Computed values

1. perovskite SrHfO₃ supercell of 8 formula units with 1 Hf replaced by In and 1 H added interstitially, lowest arrangement found, stress-free, space group P1, pseudocubic axes a ≤ b ≤ c: PBEsol on r²SCAN+rVV10 geometries (remark: not checked against measurements) ⟨Z*_aa⟩ of Sr 2.52 e, site-averaged b-axis Born effective charge of strontium 2.51 e, mean Sr Born charge Z* parallel to the c axis 2.48 e, ⟨Z*_aa⟩ of Hf 5.62 e, site-averaged b-axis Born effective charge of hafnium 5.64 e, mean Hf Born charge Z* parallel to the c axis 5.55 e
2. C-substituted perovskite SrHfO₃ (1 C on Hf sites per 8 formula units), stress-free, space group P1, pseudocubic axes a ≤ b ≤ c: PBEsol on r²SCAN+rVV10 geometries (remark: not checked against measurements) ⟨Z*_aa⟩ of Sr 2.51 e, site-averaged b-axis Born effective charge of strontium 2.51 e, mean Sr Born charge Z* parallel to the c axis 2.55 e, ⟨Z*_aa⟩ of Hf 5.32 e, site-averaged b-axis Born effective charge of hafnium 5.34 e, mean Hf Born charge Z* parallel to the c axis 5.32 e